Computed values

- the reaction Ni(CH2CHCH2)2* → Ni(CH2CHCH2)(CH2CCH2)* + H* on Ni-terminated δ-Ni2Si(100) (axes b < a < c) precovered with 22.9 Ni per nm², 1.05 nm² cell: harmonic transition-state theory on rev-vdW-DF2 (remark: this method missed its lab check on clean surfaces' barriers; the program warned about an electronic state; only an estimate, as no saddle converged; may be too fast, as any rise to the separated fragments isn't counted) log10 of the probability of reaction per surface impingement from the gas at 300 °C 0.0
- β-Ga2O3 (C2/m), Be on Ga's site next to Be on Ga's site, charge -1, spin 1/2, on the Ga site with 4 O at a mean 1.84 Å and the Ga site with 4 O at a mean 1.84 Å, about Cs symmetry, nucleus: Ga with 6 O at 1.92 to 2.12 Å, 2.12 Å from the atom with the most spin: PBEsol on HSE06 geometries (remark: the sign means little, as η is near 1) ⁶⁹Ga quadrupole coupling constant 12.8 MHz
- CH2CCHCCH2 on η2-CuAl(001) with mixed Al/Cu termination (cell axes ordered b < c < a): RPBE//rev-vdW-DF2 (remark: the same calculation in rev-vdW-DF2 missed its lab check) formation energy referenced to gas-phase CH4 and H2 7.00 eV
- reaction Ni(dmap)2* → Ni(CH3N(CH3)CH2C(CH3)O)(dmap)* + H* on Al/Ni-terminated NiAl(110) precovered with 2.4 CH3 per nm², 1.64 nm² cell, dmap: 1-dimethylamino-2-propoxide: harmonic transition-state theory on RPBE//rev-vdW-DF2 (remark: may be too fast, as any rise to the separated fragments isn't counted; the reactant is unbound in this method, so this means little) log10 of the forward rate constant in s⁻¹ at 200 °C -2.7, log10 of the forward rate constant in s⁻¹ at 300 °C 0.0, log10 of the forward rate constant in s⁻¹ at 400 °C 2.0
- amorphous-phase In2O3, In atom (neighbours O at 2.10, 2.14, 2.18, 2.27, 2.32 and 2.39 Å; nearest metal In at 3.15 Å; 2.4 Å from the defect) at interstitial H (charge +1; as a hydroxyl; nearest metals In at 2.4 Å, In at 2.7 Å, In at 2.8 Å, In at 2.9 Å and In at 3.7 Å): LAK ΔSCF on r2SCAN geometries (remark: not checked against measurements; a learned potential made the glass; without the cell's charged background, about 0.2 eV higher per unit of positive charge) ΔE_B(In 3d) with respect to the pristine-film In average 0.65 eV
- indium zinc oxide (amorphous, 1 In per 5 Zn), Zn atom (bonded to 5 O; 3.33 Å from the defect) at two interstitial H from a split H2 (charge 0; as one H on metal and a hydroxyl; the metals nearest to either H are Zn at 1.7 Å, Zn at 1.7 Å, Zn at 2.3 Å, Zn at 2.4 Å and Zn at 2.6 Å): r2SCAN (remark: such values missed their lab check; a learned potential made the glass) C_Q(⁶⁷Zn) 25.8 MHz, asymmetry parameter η of the electric field gradient tensor 0.41
- alpha-Al2O3 (No. 167), Cl substituting for O next to Ge substituting for Al (Cl_O–Ge_Al), charge -1, spin 1/2, about C1 symmetry, nucleus: Ge with 3 O at 2.01 to 2.10 Å and 1 Cl at 2.65 Å, part of the defect and with the most spin: r2SCAN on HSE06 geometries C_Q(⁷³Ge) 154 MHz, spin-up minus spin-down electron count in the atom's Voronoi cell 0.538 electrons
- reaction Rh(cyclo[CH2CH2CHCHCH2CHCHCH])(Cp)* → Rh(Cp)* + cyclo[CH2CH2CHCHCH2CHCHCH]* on Rh(211): rev-vdW-DF2 (remark: this method missed its lab check; an adsorbate's ring lies on the surface, and has nearly left its metal) reaction barrier measured from the adsorbed reactant 0.19 eV
- borosilicate glass with four B to 15 Si (modelled as Si30B8O72), reaction Si-O + HCl → Si-Cl + H-O of one molecule with one Si-O bond, at one 1.63 Å bond picked for a low product, with the attacked Si bonded to 4 O, and the leaving O to 1 B and 1 Si at an angle of 137° to the bond: PBE0-D3(BJ) on r2SCAN+rVV10 geometries (remark: not checked against measurements; the glass is a bond-switching model) initial-state energy (molecule next to the bond) referenced to the free gas and the bare glass 0.67 eV
- aqueous cleavage of the Si-O bond of the silicon oxynitride cluster model Si(NH2)2(OH)-OSiH3 by two HF, 3 additional explicit water molecules, 1 M preassociated etchant, associative pathway: ωB97M-V/SMD//B3LYP-D4 (remark: this method missed its lab check; probably overstates the barrier, as another protonated group would leave first) effective activation Gibbs energy at 25 °C (maximum rise above the lowest preceding minimum, reactants and off-path minima included) 86.5 kJ mol⁻¹, log10(k_Eyring/s⁻¹) per bond at 25 °C with 1 mol/L pre-associated etchant -2.4
- dissociation of adsorbed SiBr2N(CH3)2 to adsorbed N(CH3)2 and SiBr2 on Sc/Si-terminated ScSi(010) (c < a < b setting): harmonic transition-state theory on rev-vdW-DF2 (remark: this method missed its lab check on barriers; only an estimate, as no saddle converged; further bonds break past the saddle) log10 of the forward rate constant in s⁻¹ at 200 °C 6.9, log10 of the forward rate constant in s⁻¹ at 300 °C 8.0, log10 of the forward rate constant in s⁻¹ at 400 °C 8.8, log10 of the reverse rate constant in s⁻¹ at 300 °C, per site at unit coverages 1.4
- the gas-phase ligand exchange Sn(N(CH3)2)4 + SiH2Cl2 → Sn(N(CH3)2)3Cl + SiH2ClN(CH3)2: ωB97M-V//ωB97X-D3(BJ) κ_Eckart (highest TS, 100 °C) 1, κ_Eckart (highest TS, 200 °C) 1, κ_Eckart (highest TS, 300 °C) 1, κ_Eckart (highest TS, 400 °C) 1